Compound  Case  Method  Remark  Result
Cl at an interstitial site in amorphous In-Ga-Zn oxide (In:Ga:Zn = 2:2:1 at. ratio)  avg. over sites  HSE06 (relaxed in HSE06)  a learned potential made the glass; not checked against measurements; a lower hop is often missed; one hop doesn't show how mobile it is  lowest single-hop barrier (charge -1, Cl moves to another place) 1.41 eV
O at an interstitial site in amorphous In-Ga-Zn oxide (In:Ga:Zn = 10:1:1 at. ratio)  avg. over sites  HSE06 (relaxed in HSE06)  a learned potential made the glass; not checked against measurements; it may sooner change its charge at most sites; a lower hop is often missed  lowest single-hop barrier (charge 0, the O-O bond passes to another pair of O) 1.47 eV
O-site F dopant in amorphous InGaZnO (In/Ga/Zn = 1/4/1)  avg. over sites  HISS  a learned potential made the glass; not checked against measurements; a lower hop is often missed; one hop doesn't show how mobile it is  lowest single-hop barrier (charge +1, F moves to another place) 1.66 eV
interstitial H in non-crystalline Ga-Sn oxide of metal ratio Ga:Sn = 1:1  avg. over sites  DD-PBE0  a learned potential made the glass; not checked against measurements  lowest single-hop barrier (charge +1, the proton moves to another O) 0.69 eV
interstitial O in amorphous In-Ga oxide (In:Ga = 1:1)  mean over sites  HSE06 (relaxed in HSE06)  a learned potential made the glass; not checked against measurements; it may sooner change its charge at some sites; a lower hop is often missed  lowest single-hop barrier (charge -2, the spare oxide ion moves on) 0.87 eV
O-site vacancy in 1:3 In:Zn amorphous oxide (cation atomic ratio)  site-averaged (8 sites), O site coordinated by 1 In + 3 Zn  HSE  a learned potential made the glass; not checked against measurements  lowest single-hop barrier (charge +2, the vacancy moves) 0.57 eV
interstitial H in non-crystalline In-Sc oxide of metal ratio In:Sc = 5:1  avg. over sites  HISS  a learned potential made the glass; not checked against measurements; in r2SCAN it would probably ionise first at some sites  lowest single-hop barrier (charge -1, H moves among the metals) 0.81 eV
interstitial molecular H₂ in amorphous In₂O₃  averaged over void-adjacent sites  HISS  a learned potential made the glass; not checked against measurements  lowest single-hop barrier (charge 0, H2 moves to another place) 0.70 eV